First-principles data

A Ga atom (neighbours O at 1.82, 1.87 and 1.91 Å; H at 1.57 Å; nearest metal In at 2.91 Å; 1.57 Å from the defect) at interstitial H (charge -1; as H on metal; nearest metals Ga at 1.6 Å, In at 2.1 Å, In at 2.7 Å, Zn at 3.3 Å and In at 3.4 Å) in amorphous InGaZnO₄ was studied in HSE06 ΔSCF on r²SCAN geometries (remark: not checked against measurements; a learned potential made the glass; usually not the lowest form at this charge; without the cell's charged background, about 0.2 eV higher per unit of positive charge), where its core-level Ga 2p binding-energy shift (relative to its element's mean in the defect-free film) equals -0.38 eV.